vacuum-separated ZrO2 (001) slab containing 6 cation planes and constructed from the non-centrosymmetric orthorhombic structure (space group Pca2_1), polar axis c, 1×2 cell, with 2 × (OH⁻ added on the positive face and H⁺ added on the negative face), doped with 1 Ge for Zr per 53 Å² cell, dopants in the outermost cation layer at the polarization's positive face by one-shot HSE06 on r2SCAN+rVV10 orbitals and geometries (remark: not checked against measurements) -> energy of solution of germanium from rutile GeO2, forming monoclinic ZrO2 -0.337 eV per Ge